Computed values

Crystal  Space group  System  experiment  Method  Remark  Result
AuAg5Zn6  Cmmm  -  -  GGA-PBEsol  -  formation energy per atom -0.10 eV/atom
Ba₃Ga₂Si₄  No. 12  Cu-for-Ga substitution, 1 in 6  -  GGA-PBEsol  -  DOS within ~0.4 eV of EF 0.435 states/eV per atom
tetragonal cerium dicarbide (110)  -  13.1 Å film  CeC2 (I4/mmm): work function 2.49 eV  r2SCAN+D4  -  WF 2.52 eV
Pb₂CdSnSe₄ (11-20)  No. 160  8.4 Å film  -  HSE12  -  theoretical Eg 1.83 eV
TaSn₃S₂Se₆  No. 10  free-standing 2D crystal, 2 layers  -  rVV10  -  cleaving energy 0.38 J m⁻²
Ti₂Mo₃Si₃  No. 15  Ag-for-Ti substitution, 1 in 8  -  HSE  -  DOS within ~0.4 eV of EF 0.441 states/eV per atom
CaRuO3  R-3c  -  -  GGA-PBEsol  -  formation energy per atom -1.88 eV/atom
InGa₆As₄Sb₃  No. 1  neutral vacant As site (site 1 of 4), 28-atom cell, from the pure elements  -  GGA-PBEsol  doubtful  defect formation enthalpy ΔHf 2.72 eV